Calculated properties

Calculations on Ag on Si's site in diamond cubic Si (space group Fd-3m) (charge +1, spin 1, about Cs symmetry, nucleus: Si with 4 Si at 2.35 to 2.38 Å, 6.75 Å from the atom with the most spin, mean of 2 alike) with PBEsol on HSE06 geometries (remark: the ground state is unsure; the isotropic part lacks core polarization) yield an isotropic ²⁹Si hyperfine coupling a of -5.23 MHz and an axial ²⁹Si hyperfine coupling b (A∥ = a + 2b) of -1.38 MHz. Calculations on gold incorporated on the silicon sublattice (AuSi) in 3C-SiC (3C polytype, charge +2, spin 1/2, about C3v symmetry, nucleus: Si with 4 C at 1.87 to 1.88 Å, 5.03 Å from the atom with the most spin, mean of 3 alike) with PBEsol on HSE06 geometries (remark: the isotropic part lacks core polarization) yield an isotropic ²⁹Si hyperfine coupling a of -4.61 MHz and an axial ²⁹Si hyperfine coupling b (A∥ = a + 2b) of -1.30 MHz.